{"compound": "Zr diffusion along the symmetrical [1-10] tilt boundary (Σ = 3, (112) boundary plane) in face-centred cubic Cu", "method": "PBEsol", "remark": "the same calculation in r2SCAN missed its lab check", "solute segregation energy from the preferred site in bulk copper (negative for binding) [eV]": -0.65}